We ran r²SCAN on RhTi₃Te₆ (R3̄, no. 148) and found that its states at the Fermi level per eV per atom of its element (Rh 4d) is 0.82, its states at the Fermi level per eV per atom of its element (Ti 3d) is 1.09, its states at the Fermi level per eV per atom of its element (Te 5s) is 0.020 and its states at the Fermi level per eV per atom of its element (Te 5p) is 0.18.
When Rb4MgCl6 (R-3c) is calculated with r2SCAN+rVV10, the distance to the next valence band is 0.00 eV.
When Ru2ZnSi (Cmcm) is calculated with r²SCAN, the interband ε2 (0.5 eV) is 44, the interband ε2 (0.75 eV) is 34, the interband ε2 (1 eV) is 26, the interband ε2 (1.25 eV) is 22, the interband ε2 (1.5 eV) is 26 and the interband ε2 (2 eV) is 24.
We ran r²SCAN on Hf₂Zn₃Al (Fmmm, no. 69) and found that its states at the Fermi level is 0.39 per eV per atom.